Simulation summary

pristine Rh(111), surface Rh atom (bonded to H and 9 Rh, and to C of the adsorbate; 0.1 Å above the adsorbate-free surface's top heavy atom; one of 2 alike) beside the adsorbed product of the step Me* → CH2* + H* (earlier: Me is adsorbed alone), coverage 1.01 per nm² / RPBE ΔSCF on r2SCAN+rVV10 geometries (remark: the product may have lower forms) / Rh 3d5/2 BE (vs. EF, one-point calibration to experiment) 307.12 eV / Rh 3d5/2 CLS relative to the substrate component -0.10 eV